First-principles data

PW91 gives tetragonal BaTiO3 (space group P4mm) a calculated band gap of 1.8 eV. As measured, it has a band gap of 3.2 eV (tetragonal).

r²SCAN predicts that Mg2HfZrO6 (space group Fm-3m) (remark: doubtful) has a reciprocal of the direction-averaged inverse hole effective mass of 1.589 m_e.

PET-OMat-S (machine-learned potential) gives SbAlPAs (space group R3m, no. 160) a C11 of 90.47 GPa, a C12 of 31.73 GPa, a C13 of 4.26 GPa, a C33 of 22.91 GPa and a C44 of -4.25 GPa.

PET-OMat-S (machine-learned potential) gives Ru3Ir2Co intermetallic (space group P-3m1, no. 164) a bulk elastic modulus of 279 GPa.

r²SCAN+rVV10 predicts that AlSb2PTe5 (space group P-3m1, no. 164) (P-3m1 configuration, 0% heteroatomic pairs) (remark: doubtful: it includes the strain energy of another functional's geometry) has a relative energy E_rel (reference: P3m1 ordering) of -0.101 meV atom⁻¹.

PBE+U predicts that barium lanthanum chromium oxide (BaLaCrO4) (space group Cmcm, no. 63) has a calculated E_CBM − E_VBM over the mesh k-points only (may exceed the true Eg, taken as 0 if below 0.1 eV) of 2.57 eV.

PET-OMat-S+D3(BJ) (machine-learned potential) gives RbOH (space group Cmcm, no. 63) a mean atomic volume of 17 Å3/atom.

LDA predicts that a two-dimensional crystal of lanthanum niobium selenide (LaNbSe6) (remark: doubtful) has an E_vac − EF of 5.8 eV.

GGA-PBEsol gives niobium vanadium nitride (NbVN2) (space group P4/mmm, no. 123) a mean atomic volume of 10 Å3/atom.

PBEsol+D3 gives Si5C3 (space group P-43m, no. 215) a mean atomic volume of 13 Å3/atom.

GGA-PBE predicts that InBN2 (space group P3m1, no. 156) has a theoretical density of 5.941 g/cc, an average nearest-neighbor distance ⟨dNN⟩ of 1.714 angstrom, a lattice parameter along the a axis of 3.082 angstrom, a lattice parameter c of 5.222 angstrom and an average nearest-neighbor distance at the 4-coordinate In site of 2.097 angstrom.

GGA-PBEsol predicts that cobalt nickel silicide (CoNiSi4) (space group P4/mmm, no. 123) has a mean atomic volume of 13 Å3/atom.